Crystal & Symmetry & Functional & Ratio of absorption cross-section to particle volume for a small sphere suspended in water at wavelengths of 400 to 700 nm [μm²/μm³] & Ratio of absorption cross-section to particle volume for a small sphere suspended in water at wavelengths of 700 to 1350 nm [μm²/μm³] \\
\hline
Sc$_7$Pd$_2$TeSe & Imm2, No. 44 & r2SCAN & 21 & 6.5 \\
Y$_4$Cu$_3$In & R$\bar{3}$m, No. 166 & r2SCAN & 19 & 9.1 \\
Mg3NiPd2 & P4/mmm & r2SCAN & 24 & 4.5 \\
LaCoSi$_3$ & I4mm, No. 107 & r2SCAN & 12 & 3.9 \\
YPdPtAu & Pmmm, No. 47 & r2SCAN & 11 & 2.8 \\
WPdPt2 & P4/mmm & r2SCAN & 10 & 3.5 \\
CrPt$_8$ & I4/mmm, No. 139 & r2SCAN & 12 & 2.5 \\
ScMo2 & P63/mmc & r2SCAN & 12 & 3.4 \\
Hf$_4$RhPd & Cmmm, No. 65 & r2SCAN & 14 & 5.1 \\
nickel germanide (NiGe) & C2/m, No. 12 & r2SCAN & 17 & 5.3 \\
Ti$_4$NbRu$_3$ & Pmmm, No. 47 & r2SCAN & 9.3 & 4.4 \\
Ni$_3$GeAs & Pmmn, No. 59 & r2SCAN & 20 & 6.0 \\
Ti$_6$C$_2$O$_3$N & C2/m, No. 12 & r2SCAN & 39 & 3.8 \\
AuIBr & P$\bar{1}$, No. 2 & r²SCAN+rVV10 & 17 & 9.2 \\
SrZnGaAl$_2$ & Imm2, No. 44 & r2SCAN & 11 & 5.8 \\
Ti$_3$WCo$_2$ & P4/mmm, No. 123 & r2SCAN & 10 & 4.9 \\